orthorhombic As2BaCu4 (Cmmm)
functional: r2SCAN+rVV10
net magnetic moment μ: 0.00 μB per atom

CsSrAsO4 (P21/m)
functional: r²SCAN
net magnetic moment μ: 0.00 μB per atom

monoclinic F6Pb2Sn (P2_1/c)
functional: r2SCAN+rVV10
net magnetic moment μ: 0.00 μB per atom

cubic Ba2BiInO6 (Fm-3m)
functional: r²SCAN
net magnetic moment μ: 0.00 μB per atom

LaPtSn3 (I4mm)
functional: r²SCAN
net magnetic moment μ: 0.00 μB per atom

BaAg2CuTe3 (C2/m)
functional: r²SCAN
net magnetic moment μ: 0.00 μB per atom

rhombohedral Ge7Sb2Se10 (R-3m)
functional: rev-vdW-DF2
net magnetic moment μ: 0.00 μB per atom

triclinic F7Fe4HO (P1)
functional: r2SCAN+U
net magnetic moment μ: 0.00 μB per atom